Task: estimate the rev-vdW-DF2 result for hydrogen replacing one silicon atom 0.5 Å beneath the C54-phase TiSi2(131) surface terminated by silicon and titanium (axes a < b < c, H sits at the side of the vacancy, whose formation is included) (remark: this method missed its lab check on pure metals).
Answer: defect formation energy of substitutional H at Si site, referenced to gaseous ½ H2 and elemental solid Si 1.29 eV and segregation energy E_seg with respect to the same type of site at a depth of 4.6 Å (negative if this site is favoured) -0.86 eV

Task: estimate the BEEF-vdW on rescaled rev-vdW-DF2 geometries result for substitutional Ni on the Ta site 0.6 Å below the N-terminated ε-TaN(10-11) surface (remark: the same calculation in rev-vdW-DF2 missed its lab check on pure metals).
Answer: energy of substituting an atom from ferromagnetic solid nickel for tantalum, with the removed atom going to solid tantalum 1.05 eV and segregation energy E_seg with respect to the same type of site at a depth of 3.7 Å (negative if this site is favoured) -2.88 eV

Task: estimate the BEEF-vdW on rescaled rev-vdW-DF2 geometries result for a single Pd-for-Si substitution 5.0 Å under the mixed Ni–Si termination of NiSi(010) (lattice constants ordered b < a < c) (remark: the same calculation in rev-vdW-DF2 missed its lab check on pure metals).
Answer: reaction energy ΔE for host + Pd(s) → Pd-substituted host + Si(s) 1.38 eV

Q: What does rev-vdW-DF2 give for palladium incorporated at one Si lattice site 1.9 Å beneath the NbSi2(10-12) surface (Si-terminated) (remark: this method missed its lab check on pure metals)?
A: The reaction energy ΔE for host + Pd(s) → Pd-substituted host + Si(s) is 1.13 eV and the segregation energy E_seg with respect to the same type of site at a depth of 4.1 Å (negative if this site is favoured) is -0.26 eV.

Task: estimate the BEEF-vdW on rescaled rev-vdW-DF2 geometries result for substitutional Pt at the Si site 2.6 Å below the Si/Ti-terminated Ti5Si3(0001) surface (remark: the same calculation in rev-vdW-DF2 missed its lab check on pure metals).
Answer: reaction energy ΔE for host + Pt(s) → Pt-substituted host + Si(s) 0.34 eV and segregation energy E_seg with respect to the same type of site at a depth of 5.1 Å (negative if this site is favoured) -0.30 eV

Q: What does r2SCAN give for Re on Ni's site in amorphous Ni50Zr50 (mean over sites) (remark: not checked against measurements; a learned potential made the glass; only 2 sites gave a value)?
A: The formation energy of the substitutional atom, bulk Re and Ni references is 0.78 eV.

Task: estimate the RPBE on r2SCAN geometries result for K substituted at the Zr position in non-crystalline Zr41Si11N48 (mean across local environments, one per site) (remark: not checked against measurements; a learned potential made the glass).
Answer: formation energy of the substitutional atom, bulk K and Zr references 4.00 eV

Q: What does rev-vdW-DF2 give for one Ir atom in Pt(111) (substitutional site, top surface layer) (remark: this method missed its lab check on pure metals)?
A: The reaction energy ΔE for host + Ir(s) → Ir-substituted host + Pt(s) is 0.63 eV and the segregation energy E_seg with respect to the same type of site at a depth of 4.6 Å (negative if this site is favoured) is 0.42 eV.

Task: estimate the r2SCAN result for Hf substituted at the W position in non-crystalline W50Si20N30 (mean across local environments, one per site) (remark: not checked against measurements; a learned potential made the glass).
Answer: formation energy of the substitutional atom, bulk Hf and W references -1.73 eV

Task: estimate the BEEF-vdW on rescaled rev-vdW-DF2 geometries result for one Sb atom filling a single Si vacancy 5.4 Å beneath the Sc-terminated (010) facet of ScSi (c < a < b setting) (remark: the same calculation in rev-vdW-DF2 missed its lab check on pure metals; run without spin, though it may be magnetic).
Answer: ΔE_sub (Sb from SbH3(g) − 3/2 H2(g), Si to Si(s)) -0.44 eV

Task: estimate the RPBE on rescaled rev-vdW-DF2 geometries result for Ni in place of one N atom 4.3 Å below the TiN(100) surface (remark: the same calculation in rev-vdW-DF2 missed its lab check on pure metals).
Answer: substitution energy (Ni taken from ferromagnetic solid Ni, N returned to gaseous NH3 minus 3/2 H2) 3.90 eV

Task: estimate the r2SCAN+rVV10 on rescaled rev-vdW-DF2 geometries result for Nb in place of one Ni atom in the top plane of the Ni-terminated δ-Ni2Si(100) surface (axes b < a < c) (remark: the same calculation in rev-vdW-DF2 missed its lab check on pure metals; the clean slab may be magnetic).
Answer: formation energy of substitutional Nb on the Ni site, referenced to solid Nb and ferromagnetic solid Ni 0.99 eV

Q: What does BEEF-vdW on rescaled rev-vdW-DF2 geometries give for Pt in place of one Ni atom 2.0 Å below the ferromagnetic Ni(111) surface (remark: the same calculation in rev-vdW-DF2 missed its lab check on pure metals)?
A: The formation energy of substitutional Pt on the Ni site, referenced to solid Pt and ferromagnetic solid Ni is -0.03 eV and the segregation energy E_seg with respect to the same type of site at a depth of 4.0 Å (negative if this site is favoured) is 0.09 eV.

Task: estimate the r2SCAN+rVV10 on rescaled rev-vdW-DF2 geometries result for substitutional Pd at the Al site 4.1 Å below the Al/Co-terminated CoAl(110) surface (remark: the same calculation in rev-vdW-DF2 missed its lab check on pure metals; the slab may have a lower magnetic state).
Answer: reaction energy ΔE for host + Pd(s) → Pd-substituted host + Al(s) 2.53 eV

Task: estimate the BEEF-vdW on rescaled rev-vdW-DF2 geometries result for H_Mo in MoSi2(10-11) (hexagonal, Si termination, site depth 1.2 Å) (H in a side position in the vacancy, including vacancy formation) (remark: the same calculation in rev-vdW-DF2 missed its lab check on pure metals; metastable, as the impurity lies lower away from the site).
Answer: defect formation energy of substitutional H at Mo site, referenced to gaseous ½ H2 and elemental solid Mo 2.38 eV and segregation energy E_seg with respect to the same type of site at a depth of 4.6 Å (negative if this site is favoured) -1.40 eV

Q: What does BEEF-vdW on rescaled rev-vdW-DF2 geometries give for H in place of one Mo atom 0.7 Å below the stepped Mo(321) surface (H sits at the side of the vacancy, whose formation is included) (remark: the same calculation in rev-vdW-DF2 missed its lab check on pure metals; metastable, as the impurity lies lower away from the site)?
A: The defect formation energy of substitutional H at Mo site, referenced to gaseous ½ H2 and elemental solid Mo is 0.89 eV and the segregation energy E_seg with respect to the same type of site at a depth of 4.0 Å (negative if this site is favoured) is -1.83 eV.

Q: What does RPBE on r2SCAN geometries give for Y substituted at the Ru position in non-crystalline Ru37Ta37N26 (mean across local environments, one per site) (remark: not checked against measurements; a learned potential made the glass; only 2 sites gave a value)?
A: The formation energy of the substitutional atom, bulk Y and Ru references is 0.60 eV.

Task: estimate the rev-vdW-DF2 result for H substituting for one Si atom in the top layer of the Co/Si-terminated CoSi2(110) surface (H in a side position in the vacancy, including vacancy formation) (remark: this method missed its lab check on pure metals; metastable, as the impurity lies lower away from the site).
Answer: defect formation energy of substitutional H at Si site, referenced to gaseous ½ H2 and elemental solid Si 1.23 eV and segregation energy E_seg with respect to the same type of site at a depth of 3.8 Å (negative if this site is favoured) -0.80 eV

Q: What does BEEF-vdW on rescaled rev-vdW-DF2 geometries give for a single Pd-for-Si substitution 4.4 Å under the mixed Co–Si termination of CoSi(100) (remark: the same calculation in rev-vdW-DF2 missed its lab check on pure metals; the clean slab may be magnetic)?
A: The reaction energy ΔE for host + Pd(s) → Pd-substituted host + Si(s) is 2.25 eV.